DFT results

PET-OMAD-S (machine-learned potential) gives ordered RuPdSb0.75As0.25 (P-43m, No. 215) a Hill shear modulus of 54.09 GPa, an aggregate Young's modulus Y (VRH) of 146.4 GPa, a highest Gamma-point phonon wavenumber of the calculated cell of 253.2 cm⁻¹, a mixing energy relative to RuPdSb and RuPdAs in the F-43m structure of 3.988 meV per atom, a Hill-averaged Poisson ratio of 0.353 and a longitudinal acoustic velocity (polycrystalline average) of 4.875 km s⁻¹.
SevenNet-l3i5 (machine-learned potential) gives rock-salt zinc oxide a Hill shear modulus of 60.03 GPa, an aggregate Young's modulus Y (VRH) of 161.3 GPa, a C11 of 227.9 GPa, a C12 of 143.5 GPa, a C44 of 76.05 GPa and a Hill-averaged Poisson ratio of 0.343. As measured, ZnO (P63mc) has a shear modulus of 44.2 GPa and a Poisson's ratio of 0.358 (single crystal). As measured, ZnO (wurtzite, P63mc) has a Young's modulus of 124 GPa (Voigt average from measured single-crystal stiffnesses).
PET-MAD-S 1.6 (machine-learned potential) gives AgCuIn2Te2S2 (Fmm2) a Hill shear modulus of 16.44 GPa, an aggregate Young's modulus Y (VRH) of 44.62 GPa, a highest Gamma-point phonon wavenumber of the calculated cell of 280.5 cm⁻¹, a mixing energy relative to AgCuIn2S4 and AgCuIn2Te4 in the I-42m structure of 35.48 meV per atom, a Hill-averaged Poisson ratio of 0.357 and a longitudinal acoustic velocity (polycrystalline average) of 3.660 km s⁻¹.
SevenNet-l3i5+D3(BJ) (machine-learned potential) predicts that Bi1 Br1 I1 La1 O2 (Imm2, No. 44) has a Hill shear modulus of 19.14 GPa, an aggregate Young's modulus Y (VRH) of 47.79 GPa, a highest Gamma-point phonon wavenumber of the calculated cell of 494.1 cm⁻¹, a mixing energy relative to LaBiO2I2 and LaBiO2Br2 in the P4mm structure of 13.37 meV per atom and a Hill-averaged Poisson ratio of 0.248.
MACE-MPA-0 (machine-learned potential) gives Ag3 Au5 Ti6 (Amm2, No. 38) a Hill shear modulus of 45.34 GPa, an aggregate Young's modulus Y (VRH) of 122.5 GPa, a highest Gamma-point phonon wavenumber of the calculated cell of 251.6 cm⁻¹, a mixing energy relative to Ti3Au4 and Ti3Ag4 in the I4/mmm structure of -10.72 meV per atom, a Hill-averaged Poisson ratio of 0.350 and a longitudinal acoustic velocity (polycrystalline average) of 4.224 km s⁻¹.
MACE-MPA-0 (machine-learned potential) gives Nb5 Ta1 (F-43m, No. 216) a Hill shear modulus of 40.56 GPa, an aggregate Young's modulus Y (VRH) of 113.2 GPa, a highest Gamma-point phonon wavenumber of the calculated cell of 254.4 cm⁻¹, a ΔE_mix vs. Fd-3m Nb and Fd-3m Ta of -8.395 meV per atom, a Hill-averaged Poisson ratio of 0.396 and a longitudinal acoustic velocity (polycrystalline average) of 4.981 km s⁻¹.
PET-MAD-S 1.6 (machine-learned potential) gives Au4 Bi1 In4 Sn3 (Pm, No. 6) a Hill shear modulus of 7.92 GPa, an aggregate Young's modulus Y (VRH) of 22.80 GPa, a highest Gamma-point phonon wavenumber of the calculated cell of 148.6 cm⁻¹, a Hill-averaged Poisson ratio of 0.440, a longitudinal acoustic velocity (polycrystalline average) of 2.698 km s⁻¹ and a v_t (polycrystal) of 0.886 km s⁻¹.
SevenNet-l3i5 (machine-learned potential) gives C1 N1 Nb1 Zr1 (P4mm, No. 99) a Hill shear modulus of 133.1 GPa, an aggregate Young's modulus Y (VRH) of 339.2 GPa, a C11 of 428.0 GPa, a C12 of 223.6 GPa, a C13 of 113.5 GPa and a C33 of 500.1 GPa.
CHGNet 0.3.0 (machine-learned potential) predicts that As1 P1 Sb4 Y6 (Cmmm, No. 65) has a Hill shear modulus of 9.63 GPa, an aggregate Young's modulus Y (VRH) of 27.16 GPa, a mixing energy relative to Y3PSb2 and Y3AsSb2 in the I4/mmm structure of 0.054 meV per atom, a Hill-averaged Poisson ratio of 0.410, a longitudinal acoustic velocity (polycrystalline average) of 3.372 km s⁻¹ and a v_t (polycrystal) of 1.317 km s⁻¹.
PET-MAD-S 1.6 (machine-learned potential) predicts that Rb2Na2Pb4SbAs3 (Cm) has a Hill shear modulus of 12.81 GPa, an aggregate Young's modulus Y (VRH) of 32.34 GPa, a highest Gamma-point phonon wavenumber of the calculated cell of 175.2 cm⁻¹, a mixing energy relative to RbNaPb2As2 and RbNaPb2Sb2 in the P3m1 structure of 5.842 meV per atom, a Hill-averaged Poisson ratio of 0.263 and a longitudinal acoustic velocity (polycrystalline average) of 2.610 km s⁻¹.
GGA-PBEsol predicts that Na1 Rh1 S2 (P-3m1, No. 164) has a Hill shear modulus of 37.21 GPa, an aggregate Young's modulus Y (VRH) of 95.50 GPa, a C11 of 153.6 GPa, a C12 of 57.07 GPa, a C13 of 41.37 GPa and a C33 of 96.50 GPa.
PET-MAD-S 1.6 (machine-learned potential) predicts that La4 Pd4 Sn1 Zn3 (Pm, No. 6) has a Hill shear modulus of 18.43 GPa, an aggregate Young's modulus Y (VRH) of 50.58 GPa, a highest Gamma-point phonon wavenumber of the calculated cell of 162.2 cm⁻¹, a mixing energy relative to LaPdZn and LaPdSn in the Pnma structure of 18.81 meV per atom, a Hill-averaged Poisson ratio of 0.373 and a longitudinal acoustic velocity (polycrystalline average) of 3.360 km s⁻¹.